near-interfacial H_i defect in an a-ZrO$_2$/a-Al$_2$O$_3$ stack, depth of 0.6 Å in amorphous Al$_2$O$_3$ from interface 1, 1 O neighbor(s) in charge state +1, 1 Al and 1 Zr neighbor(s) in charge state -1 / HSE06 hybrid DFT (remark: one site in one model; the H stays a proton, with its electrons on the stack's own atoms; this method missed its lab check) / one third of the trace of the 91Zr hyperfine tensor A, atom with the most spin, charge state 0 62.1 MHz
V_O near the interfaces of a Hf$_{0.5}$Zr$_{0.5}$O$_2$/SiO$_2$ bilayer on Si(001), 0.4 Å into the amorphous SiO2 from interface 3, the second interface of SiO2 with Hf0.5Zr0.5O2, at a site bonded to 1 Hf + 1 Si + 1 Zr / HSE06 hybrid DFT (remark: one site in one model; this method missed its lab check) / one third of the trace of the 91Zr hyperfine tensor A, atom with the most spin, charge state +1 -130.3 MHz
O-vacancy defect near the Hf$_{0.5}$Zr$_{0.5}$O$_2$(100) (orthorhombic)/SiO$_2$ (amorphous) interface, 0.4 Å from interface 2 on the o-Hf$_{0.5}$Zr$_{0.5}$O$_2$ side, site with 1 Hf and 1 Zr neighbours / HSE06 hybrid DFT (remark: one site in one model; this method missed its lab check) / one third of the trace of the 91Zr hyperfine tensor A, atom with the most spin, charge state +1 -197.1 MHz
interstitial H near the monoclinic ZrO$_2$(001)/amorphous SiO$_2$ interface, 0.9 Å from interface 1 in a-SiO$_2$, bonded to 1 O for q = +1 and to 1 Si for q = -1 / HSE06 hybrid DFT (remark: one site in one model; the H stays a proton, with its electrons on the stack's own atoms; this method missed its lab check) / one third of the trace of the 91Zr hyperfine tensor A, atom with the most spin, charge state 0 77.6 MHz